optB88-vdW gives YZn2Ga2 [I4/mmm] (remark: doubtful: it includes the strain energy of another functional's geometry) a formation energy of -0.40 eV per atom.

HSE06 predicts that monoclinic SnSi₆C [Cm, #8] (remark: doubtful: it includes the strain energy of another functional's geometry) has a formation energy of 0.24 eV per atom.

PBEsol predicts that β-SrHN has a formation energy of -0.77 eV per atom.

rVV10 predicts that orthorhombic IrB₂ [Pmmn, #59] (remark: doubtful: it includes the strain energy of another functional's geometry) has a formation energy of -0.02 eV per atom.

PBEsol gives Tl2PtCl4Br2 [I4/mmm] a formation energy of -0.79 eV per atom.

SevenNet-l3i5 (machine-learned potential) predicts that PtNb2S4Se2 [C2/m] (remark: doubtful: it includes the strain energy of another functional's geometry) has a formation energy of -0.77 eV per atom.

WC gives rhombohedral MgAg₄Al₂ [R-3m, #166] (remark: doubtful: it includes the strain energy of another functional's geometry) a formation energy of -0.09 eV per atom.

PET-MAD-S 1.6 (machine-learned potential) gives tetragonal NbWMo [I4mm, #107] a formation energy of -0.05 eV per atom.

BEEF-vdW gives monoclinic ordered Hf₀.₅Zr₀.₅TaSe₄ [C2/m, #12] (remark: doubtful: it includes the strain energy of another functional's geometry) a formation energy of -1.00 eV per atom.

r2SCAN+rVV10 predicts that rhombohedral Co₃Ag₃Cu₂ [R3m, #160] (remark: doubtful: it includes the strain energy of another functional's geometry) has a formation energy of 0.25 eV per atom.

PBEsol predicts that Au3Cu [Pmmm] has a formation energy of -0.03 eV per atom. When Au3Cu (phase not stated) is measured, the formation enthalpy is -0.0417 eV/atom (298 K).

vdW-DF-cx predicts that delta′-SrSiO₃ [P2₁/c, #14] (remark: doubtful: it includes the strain energy of another functional's geometry) has a formation energy of -3.21 eV per atom. In the lab, SrSiO3 (C2/c) shows a formation enthalpy of -390.09 kcal/mol (298 K).

r²SCAN gives trigonal Ge₃SeTe₂ [P3m1, #156] a formation energy of -0.07 eV per atom.

HSE06 predicts that TiNb5Mo4Co2 [I4mm] has a formation energy of -0.01 eV per atom.

MACE-MPA-0+D3(BJ) (machine-learned potential) gives tetragonal ordered ZnGe₀.₅Si₀.₅As₂ [I-4, #82] a formation energy of -0.14 eV per atom.

LDA predicts that Mg2ScZn [P4mm] (remark: doubtful: it includes the strain energy of another functional's geometry) has a formation energy of -0.13 eV per atom.

r²SCAN gives triclinic Bi₃SbGe₂O₁₀ [P1, #1] a formation energy of -1.56 eV per atom.

WC gives monoclinic Cs₃Au₂I [C2/c, #15] (remark: doubtful: it includes the strain energy of another functional's geometry) a formation energy of -0.65 eV per atom.

LDA gives ZrRuCoGa [F-43m] (remark: doubtful: it includes the strain energy of another functional's geometry) a formation energy of -0.54 eV per atom.

r²SCAN predicts that Ca3Ag3AsP2 [P-6] has a formation energy of -0.88 eV per atom.

WC gives hexagonal Ti₄AuInC₂ [P-6m2, #187] (remark: doubtful: it includes the strain energy of another functional's geometry) a formation energy of -0.75 eV per atom.

PBEsol predicts that Sr4Pd8Bi3Sb [Fmm2] has a formation energy of -0.63 eV per atom.

HSE06 gives tetragonal YHf₄Co₅ [P4/mmm, #123] (remark: doubtful: it includes the strain energy of another functional's geometry) a formation energy of -0.51 eV per atom.

PBEsol gives cubic Zn₅Pb₃Si₄ [P-43m, #215] a formation energy of 0.34 eV per atom.

HSE06 gives orthorhombic Y₂InN [Cmcm, #63] (remark: doubtful: it includes the strain energy of another functional's geometry) a formation energy of -1.14 eV per atom.

SevenNet-l3i5 (machine-learned potential) gives monoclinic Ag₂AuGaF₆ [C2/m, #12] a formation energy of -1.62 eV per atom.

vdW-DF3-opt1 predicts that tetragonal CsF₂ [I4/mmm, #139] (remark: doubtful: it includes the strain energy of another functional's geometry) has a formation energy of -1.97 eV per atom.

r²SCAN gives monoclinic Cd₂Sn₂BiSb₃ [C2, #5] a formation energy of -0.05 eV per atom.

PBEsol gives tetragonal SrSeO₄ [I4₁/a, #88] a formation energy of -1.77 eV per atom. Experiment gives SrSeO4 (P21/c) a formation enthalpy of -1143 kJ/mol (298 K).

mBEEF gives rhombohedral ordered Cd₀.₂₅Hg₀.₇₅Se₀.₂₅S₀.₇₅ [R3m, #160] a formation energy of -0.31 eV per atom.

PBEsol gives monoclinic Sc₅Ga₂N₇ [C2/m, #12] a formation energy of -1.47 eV per atom.

MACE-MPA-0 (machine-learned potential) gives tetragonal SrIrBN [P4/nmm, #129] a formation energy of -0.81 eV per atom.